Simulation summary

Q: What does r2SCAN give for the (100) surface of CaZn7Te8O32 in C2?
A: The surface formation energy is 1.6 J/m^2.

Q: What does r2SCAN give for sulvanite copper niobium selenide?
A: The formation enthalpy is -0.6 eV/atom.

Q: What does HSE06 give for K2 O4 Zn3 in C2/c, No. 15?
A: The calculated bandgap is 3.1 eV.

Q: What does HSEsol give for Cu1 O40 Sn3 Ti16 in P1, No. 1?
A: The formation enthalpy is -2.9 eV/atom.

Q: What does HSE06 give for α-disodium disilicate?
A: The calculated bandgap is 6.4 eV.

Task: estimate the the study of adsorption in HSE06+D4 (starting from r²SCAN's structures) result for the (011) surface of Mg11Mn2O13 in Immm (remark: on one of two sides that nearly tie).
Answer: E$_{ads}$ of OH (HSE06+D4) -0.82 eV

Q: What does the study of a defect (r²SCAN, against HSE06's band edges) give for Cr on Pt's site in PtN2 in Pa-3?
A: The mid-gap defect formation energy in the most favourable chemical-potential limit is -0.38 eV.

Task: estimate the r2SCAN result for Ge1 Sc1 Si1 in Cmcm, No. 63.
Answer: cell volume per atom 18 Å^3/atom

Task: estimate the r2SCAN result for Cu5 La2 Pd5 in Pmmm, No. 47.
Answer: formation enthalpy -0.5 eV/atom

Task: estimate the r2SCAN result for L12 Ni$_{3}$Ge.
Answer: cell volume per atom 11 Å^3/atom

Task: estimate the r2SCAN result for Cu1 Ga1 Se3 Zn1(011) surface in C222, No. 21 (slab: large).
Answer: E$_{ads}$(O) from r2SCAN 1.907 eV, ΔE_OOH* (r2SCAN) 3.76 eV and r2SCAN adsorption energy of O relative to that of OOH -1.85 eV

Q: What does r²SCAN with spin-orbit coupling give for Br6 In2 Sn1 in R3, No. 146?
A: The r2SCAN+SOC band gap is 2.42 eV.

Q: What does r2SCAN give for Cu1 Na2 Se4 Ta1 in P$\bar{4}$2m, No. 111?
A: The formation enthalpy is -1.0 eV/atom.

Q: What does G₀W₀@r²SCAN give for Bi2 S5 Sn2 in P$\bar{3}$m1, No. 164?
A: The calculated G0W0 band gap is 0.82 eV.

Q: What does r2SCAN give for Ge2 Pd8 Te1 in C2/m, No. 12?
A: The cell volume per atom is 16 Å^3/atom.

Q: What does r2SCAN give for P1 Pd5 Tl1 in P4/mmm, No. 123?
A: The formation enthalpy is -0.4 eV/atom.

Q: What does HSE06 give for S3 Sn1 Sr1 in Pnma, No. 62?
A: The calculated direct band gap is 1.89 eV.

Q: What does r2SCAN give for Ge1 Se2 Sr1 in Pmc2$_{1}$, No. 26?
A: The ion-clamped dielectric constant (r²SCAN) is 9.44.

Task: estimate the r2SCAN result for the (110) surface of B2 NiGa in Pm-3m (no spin).
Answer: surface formation energy 1.2 J/m^2

Task: estimate the r²SCAN+rVV10 result for MoAlB MAB phase in Cmcm.
Answer: equilibrium crystal shape (ECS) elongation 1.02, Wulff shape flatness 1.2, Wulff area ratio A$_{hkl}$/A$_{total}$ for the dominant form 46 %, mean surface energy of the equilibrium morphology 2.55 J/m^2, formation energy ΔE$_{f}$ for a 5 nm crystallite -0.247 eV/atom and sphericity of the equilibrium crystal shape 0.92

Task: estimate the r2SCAN result for Ge4 La2 Mn3 Zn1 in P4$_{2}$/mcm, No. 132.
Answer: formation enthalpy -0.6 eV/atom

Q: What does r²SCAN+rVV10 give for La1 P7 in P2$_{1}$/c, No. 14?
A: The cell volume per atom is 20 Å^3/atom.

Task: estimate the r²SCAN+rVV10 result for Ti2 Zr1(30$\bar{3}$1) surface in P6/mmm, No. 191.
Answer: E$_{vac}$ − E$_{F}$ 3.3 eV

Q: What does r²SCAN+rVV10 give for the (001) surface of Ba6Bi3O2 in I4/mmm?
A: The E$_{vac}$ − E$_{F}$ is 3.3 eV.